Bi6Se2S4Te3 [Cm] by optB88-vdW (remark: doubtful: it includes the strain energy of another functional's geometry) → excess enthalpy over a mechanical mixture of R3m Bi2Se2Te and R3m Bi2S2Te 4.530 meV per atom